Computed values

With r2SCAN meta-GGA, we obtain for Ba2SH2 in I4/mmm a theoretical VBM–CBM gap of 2.76 eV. With vdW-DF2, we obtain for titanium platinum nickel silicide (Ti3Pt2NiSi3) in Cc a theoretical VBM–CBM gap of 0.95 eV. Calculations on Pd4Ag2MgZn in P4/mmm with r2SCAN meta-GGA yield a theoretical VBM–CBM gap of 0.00 eV. With HSE06 hybrid DFT, we obtain for Ba2YLuAu2Te6 in C2/m a theoretical VBM–CBM gap of 1.13 eV. With DFT (PBEsol), we obtain for yttrium manganese platinum arsenide (Y2MnPt4As3) in P-4m2 a theoretical VBM–CBM gap of 0.00 eV. Calculations on titanium indium nitride (Ti3InN) in Pm-3m (-1.2% equibiaxial strain in (111)) with HSE06 hybrid DFT yield a theoretical VBM–CBM gap of 0.00 eV. Calculations on intermetallic Ti4CoNi3 in P-1 (ordered, space group P-1, 50% unlike pairs) with DFT-LDA yield a theoretical VBM–CBM gap of 0.00 eV. With HSE06 hybrid DFT, we obtain for PbTe (lead(II) telluride) in P6_3/mmc (B4-type starting model) a theoretical VBM–CBM gap of 1.52 eV. Measurements on PbTe (phase not stated) find a band gap of 0.31 eV (300 K, at L point). Calculations on InAl3PAs3 in P3m1 with ωB97X yield a theoretical VBM–CBM gap of 6.01 eV. Calculations on AgTaI6 in C2/m (on the lattice of NaTaI6) with HSE06+D3 yield a theoretical VBM–CBM gap of 1.08 eV. With BEEF-vdW, we obtain for intermetallic NiAu8 in I4/mmm (-2% [100] uniaxial strain) a theoretical VBM–CBM gap of 0.00 eV. With HISS, we obtain for intermetallic NpAlGa in P6/mmm (ε_biax = +3.6% in the (0001) plane, all other strains zero) a theoretical VBM–CBM gap of 0.00 eV. Calculations on Zn7S2Se2Te3 in R3m with PBEsol+D3(BJ) yield a theoretical VBM–CBM gap of 0.47 eV. Calculations on Cr3Mo3W6C7N5 in P1 with SOGGA yield a theoretical VBM–CBM gap of 0.00 eV. With DFT (PBEsol), we obtain for lithium magnesium zinc oxide (Li9Mg2ZnO3) in P-3m1 a theoretical VBM–CBM gap of 0.00 eV. Calculations on Ti2Cu3 in P4/nmm with SOGGA yield a theoretical VBM–CBM gap of 0.00 eV. With OFR2, we obtain for Si2Te3 (disilicon tritelluride) in P-31m a theoretical VBM–CBM gap of 0.00 eV. Experiment gives Si2Te3 (hexagonal, P-31c) a band gap of 1.89 eV. Calculations on ordered W0.75Mo0.25O3 in Pmm2 (at a pressure of 8 GPa) with HSE06@PBE yield a theoretical VBM–CBM gap of 2.02 eV. Calculations on In2GeS in Pmn21 with r2SCAN+D3(BJ) yield a theoretical VBM–CBM gap of 0.00 eV. Calculations on SrSc2TiO6 in P4/mmm with GW (G₀W₀@PBEsol) yield a theoretical VBM–CBM gap of 0.86 eV. Calculations on C17H10N5O8Se4 in P-1 (lattice parameters set to C17H10N5O8S4 values) with DD-r2SCANH (remark: doubtful: the k-mesh, or the interpolation on it, may be too coarse) yield a theoretical VBM–CBM gap of 1.57 eV. With DFT-LDA, we obtain for silver copper phosphide (AgCu5P) in P4/mmm (ε_biax = +2.4% in the (100) plane, all other strains zero) a theoretical VBM–CBM gap of 0.00 eV. Calculations on CdAgNaSeS in P3m1 (+3% [1-100] uniaxial strain, lateral dimensions fixed) with LAK yield a theoretical VBM–CBM gap of 0.35 eV. Calculations on intermetallic Mn3Sn2 in Pnma (ε_biax = -2.25% in the (001) plane, all other strains zero) with HSE06 hybrid DFT yield a theoretical VBM–CBM gap of 0.00 eV.